First-principles data

When Cs₃Lu₂Cl₉ [R3m, No. 160] is calculated with HSE06, the calculated smallest direct gap is 6.31 eV.